DFT results

Formula, Case, Method, Remark, Change from the bulk in the spacing between cation layers 1 and 2 (counted from the polarization's positive face) [%], Change from the bulk in the spacing between cation layers 2 and 3 (counted from the polarization's positive face) [%], Change from the bulk in the spacing between cation layers 3 and 4 (counted from the polarization's positive face) [%], Change from the bulk in the spacing between cation layers 4 and 5 (counted from the polarization's positive face) [%], Change from the bulk in the spacing between cation layers 5 and 6 (counted from the polarization's positive face) [%]
isolated slab with 6 metal-atom layers built from bulk ferroelectric Pca21 ZrO₂ in the (101) orientation, "polar axis c, 1×2 cell, with 1 × (O²⁻ added on the positive face and O²⁻ taken off on the negative face) per 74 Å² cell", r2SCAN+rVV10, not checked against measurements, -11.9, 4.6, -2.5, 1.7, -6.8